Calculated properties

With PBE, we obtain for substitutional tantalum on the molybdenum site in tetragonal ordered W0.5Mo0.5O3 [P4/nmm] (site fraction 1/4) a calculated widest band gap in the vicinity of the Fermi level of 0.275 eV and a calculated HOMO-LUMO gap of 0.000 eV.
With LDA, we obtain for MnCoO3 [R-3] (remark: not the ground state) a magnetic moment per atom of 1.14 Bohr magnetons per atom. When it is measured, the saturation moment per atom is 0.14 μB (ilmenite, approximate, per formula unit).
Calculations on the (0001) surface of hcp Co [P63/mmc] (8.0 Å film) with PBE yield an average DOS within approximately ±0.2 eV of the Fermi level of 0.746 states/eV per atom, a DOS spin polarization near EF of -60.12 % and a maximum site-projected spin moment of 1.820 μ_B.
Calculations on the (110) face of zinc-blende InSb (7.0 Å thick layer) with PBE+D3 yield a VBM depth below vacuum of 4.60 eV. Measurements on it find an ionisation energy of 4.77 eV (single crystal, (110) face, 300 K, p-type, 5e14 cm-3, photoelectric emission).
Calculations on a 2D sheet of ordered Mg0.5Hg0.5Br2 with PBEsol+D3(BJ) yield a calculated energy gap of 2.47 eV.
With LDA, we obtain for the (010) face of orthorhombic NbWMo [Fmm2] (4.5 Å thick layer) a γ_surf of 3.08 J/m^2.
With PET-OMat-S (machine-learned potential), we obtain for rhombohedral In4NP2As [R3m] (remark: without LO-TO splitting) a highest-frequency Γ mode without LO–TO splitting of 477 1/cm.
Calculations on MgZnSSe [P3m1] with HSE06@PBE yield a calculated energy gap of 2.59 eV.
With RPBE, we obtain for a neutral silicon vacancy (site 1 of 4) in monoclinic GeSi2N4 [Pm] (28 atoms per supercell) a total magnetic moment per cell of 4 μ_B and a maximum site-projected spin moment of 0.782 μ_B.
With r2SCAN, we obtain for the (001) face of rock-salt NaF (11.4 Å thick layer) a γ_surf of 0.37 J/m^2.
Calculations on the (11-20) face of trigonal ordered Cd0.5Zn0.5Te [P3m1] (4.4 Å thick layer) with HSE06 yield an EA of 2.80 eV.
With LDA, we obtain for substitutional sodium on the magnesium site in beta-MgCl2 [P-3m1] (site fraction 1/9) a calculated widest band gap in the vicinity of the Fermi level of 5.021 eV and a calculated HOMO-LUMO gap of 0.000 eV. As measured, undoped MgCl2 (R-3m) has a band gap of 9.2 eV.
Calculations on a neutral platinum vacancy in cubic Mo6PtAl [Pm-3] (32-atom simulation cell, with respect to the elemental phases) with PBE (remark: doubtful: it includes the strain energy of another functional's geometry) yield a defect formation enthalpy ΔHf of 3.96 eV.
Calculations on the (010) face of lautite (CuAsS) (3.8 Å thick layer) with r2SCAN (remark: doubtful: it includes the strain energy of another functional's geometry) yield a γ_surf of 0.42 J/m^2.
With MS2, we obtain for the (110) face of cubic ZnS (9.6 Å thick layer) (remark: doubtful: it includes the strain energy of another functional's geometry) a γ_surf of 0.50 J/m^2.
With r2SCAN, we obtain for a neutral Y-on-In antisite in YScInN3 [P3m1] (24-atom cell) a calculated widest band gap in the vicinity of the Fermi level of 1.352 eV and a calculated HOMO-LUMO gap of 1.352 eV.
With PBEsol, we obtain for monoclinic Cd2Zn6S6TeSe [Pm] a crystallographic density Dx of 4.788 g/cm3, an average nearest-neighbor distance of 2.374 Å, a lattice parameter a of 6.841 Å, a lattice parameter b of 3.954 Å, a lattice parameter c of 13.22 Å and a conventional-cell β of 99.89 deg.
With HSE06, we obtain for neutral antisite aluminum on the gallium sublattice in rhombohedral ScInAlGaO6 [R3] (40 atoms per supercell) a calculated widest band gap in the vicinity of the Fermi level of 4.842 eV and a calculated HOMO-LUMO gap of 4.842 eV.
With PBEsol, we obtain for the (001) face of rock-salt NaCl [Fm-3m] (5.6 Å thick layer) an EA of 1.74 eV. In the lab, NaCl (Fm-3m) shows an electron affinity of 0.5 eV.
Calculations on the (010) face of orthorhombic AlNbO4 [Pbcn] (16.9 Å thick layer) with PBE (remark: doubtful: it includes the strain energy of another functional's geometry) yield a γ_surf of 1.01 J/m^2.
Calculations on the (110) face of B2 MgY [Pm-3m] (10.8 Å thick layer) with PBE yield a γ_surf of 0.96 J/m^2.
Calculations on substitutional zinc on the boron site in cristobalite-type BPO4 (12.5% Zn substitution) with revPBE yield a total magnetic moment per cell of 0.999 μ_B and a maximum site-projected spin moment of 0.120 μ_B.
With PBE, we obtain for the (11-20) face of rhombohedral Ru2N [R-3m] (4.1 Å thick layer) an electron work function of 5.17 eV.
With PBEsol, we obtain for Fe3NiB4 [Pm] a volume per atom of 7.7 Å^3/atom.
Calculations on the (11-20) face of delta-WN (8.6 Å thick layer) with PBE yield an average DOS within approximately ±0.2 eV of the Fermi level of 0.542 states/eV per atom.
With PBE, we obtain for a neutral oxygen vacancy (site 8 of 8) in orthorhombic Hf2ZrTiO8 [Pmm2] (24-atom simulation cell, with respect to the elemental phases) a defect formation enthalpy ΔHf of 6.36 eV.
Calculations on the (11-20) face of rhombohedral ordered PbS0.5Se0.5 [R-3m] (8.6 Å thick layer) with LDA (remark: doubtful: it includes the strain energy of another functional's geometry) yield a γ_surf of 0.46 J/m^2.
With PBE, we obtain for rhombohedral Ni3S2 [R32] (remark: doubtful: it includes the strain energy of another functional's geometry) an E_form of -0.35 eV atom⁻¹. Measurements on it find a formation enthalpy of -202.9 kJ/mol (298 K).
Calculations on trigonal Ca2Ni5Zn5 [P-3m1] with PBEsol yield an average DOS within approximately ±0.4 eV of the Fermi level of 0.609 states/eV per atom.
With r²SCAN+D3(BJ), we obtain for the (11-20) surface of AlB2P2As [P3m1] (7.0 Å film) (remark: doubtful: it includes the strain energy of another functional's geometry) a γ_surf of 1.17 J/m^2.
With PBE, we obtain for a neutral tungsten vacancy in hexagonal WSiC2 [P63mc] (32 atoms per supercell) a mean outward NN displacement Δr around the defect of 0.166 Å and a maximum change in position of a host atom of 0.475 Å.
Calculations on the (111) face of diamond cubic Si [Fd-3m] (d_slab = 12.5 Å, hydrogen termination) with PBEsol yield an EA of 3.87 eV.